Calculated properties

With HSE, we obtain for Mg₂HgZnS₄ (space group No. 8) a calculated minimum direct energy gap of 2.406 eV.

With HSE, we obtain for K2NiF4-type Ca₂GeO₄ (under biaxial strain of +0.75% in the (100) plane) a calculated minimum direct energy gap of 5.506 eV, a median photon energy hν for optical transitions of 11.56 eV, an elastic strain energy of 1.161 meV atom⁻¹ and an average in-plane stress (tensile positive) of 2.389 GPa.